| formula | space group | method | cell parameter a [Å] | unit-cell parameter b [Å] | c [Å] | D_calc [g/cm³] | average nearest-neighbor distance ⟨dNN⟩ [Å] | observed |
|---|---|---|---|---|---|---|---|---|
| MnS2 (manganese disulfide) | Pnnm | PBEsol | 4.626 | 5.480 | 3.186 | 4.896 | 2.207 | MnS2 (pyrite type (C2), Pa-3): density = 3.465 g/cm³ |